Computed values

Antimony on the zinc site (Sb_Zn) in B4 ZnO (charge +2, spin 1/2, about C3v symmetry, nucleus: Zn with 4 O at 1.93 to 2.11 Å, 3.31 Å from the atom with the most spin, mean of 3 alike) was studied in DD-PBE0 on HSE06 geometries (remark: this charge is never the stable one; the isotropic part lacks core polarization), where its ⁶⁷Zn Fermi contact parameter a equals -0.44 MHz and its ⁶⁷Zn dipolar hyperfine coupling T (A∥ = a_iso + 2T) equals 0.32 MHz.